DFT results

We ran GGA-PBEsol on Hf₂NbN₃(001) (Immm, orthorhombic) (19.0 Å film) and found that its electronic density of states near the Fermi level (within about 0.2 eV) is 0.402 states/eV per atom. When marcasite FeTe2 (Pnnm) is calculated with GGA-PBEsol, the electronic density of states near the Fermi level (within about 0.2 eV) is 0.105 states/eV per atom. We ran GGA-PBEsol on HfTiNbN₃(110) (I4mm, tetragonal) (6.6 Å film) and found that its electronic density of states near the Fermi level (within about 0.2 eV) is 0.458 states/eV per atom. When a thin (0001)-oriented layer of Ti₃In (about 7 Å thick, with Hf for the outermost In) is calculated with GGA-PBEsol, the electronic density of states near the Fermi level (within about 0.2 eV) is 1.721 states/eV per atom, the spin polarization P close to the Fermi level is 16.16 % and the largest atomic spin magnetic moment is 0.465 μ_B. When a thin (110)-oriented layer of InZrCN (about 9 Å thick (on the ordered crystal's own axes), with Ga for the outermost In) is calculated with GGA-PBEsol, the electronic density of states near the Fermi level (within about 0.2 eV) is 0.257 states/eV per atom. We ran revPBE on hcp elemental rhodium(0001) (P6₃/mmc, hexagonal) (6.6 Å film) and found that its electronic density of states near the Fermi level (within about 0.2 eV) is 2.308 states/eV per atom. We ran WC on IrNiGaBi(010) (Pmn2₁, orthorhombic) (10.5 Å film) and found that its electronic density of states near the Fermi level (within about 0.2 eV) is 0.647 states/eV per atom. We ran r²SCAN on rock salt hafnium(III) nitride(001) (Fm3̄m, cubic) (4.5 Å film) and found that its electronic density of states near the Fermi level (within about 0.2 eV) is 0.431 states/eV per atom. When AuCuSn₂(010) (Imm2, orthorhombic) (10.5 Å film) is calculated with GGA-PBE, the electronic density of states near the Fermi level (within about 0.2 eV) is 0.515 states/eV per atom. When hcp hafnium metal(112̄0) (P6₃/mmc, hexagonal) (6.4 Å film) is calculated with optB88-vdW (remark: doubtful), the electronic density of states near the Fermi level (within about 0.2 eV) is 0.993 states/eV per atom. We ran GGA-PBE on CrMoCN(112̄0) (P3m1, trigonal) (4.2 Å film) (remark: doubtful) and found that its electronic density of states near the Fermi level (within about 0.2 eV) is 0.628 states/eV per atom. We ran WC on L21 MnNi₂Sb(110) (4.2 Å film) and found that its electronic density of states near the Fermi level (within about 0.2 eV) is 0.770 states/eV per atom, its spin polarization P close to the Fermi level is -18.36 % and its largest atomic spin magnetic moment is 3.710 μ_B.